Computed values

amorphous SiO2 with 4.1 F per nm², C atom (bonded to H and 2 N) of intact adsorbed imidazole, coverage 0.69 per nm² | r2SCAN ΔSCF on r2SCAN+rVV10 geometries (remark: not checked against measurements; one small patch, and a learned potential made the glass; the surface is metastable, as it has a lower form) | core-level C 1s binding-energy shift (relative to C bonded to H and 2 N in gaseous imidazole) 1.43 eV | initial-state part of the C 1s shift (relative to C bonded to H and 2 N in gaseous imidazole) 2.49 eV | final-state (screening) part of the C 1s shift (relative to C bonded to H and 2 N in gaseous imidazole) -1.06 eV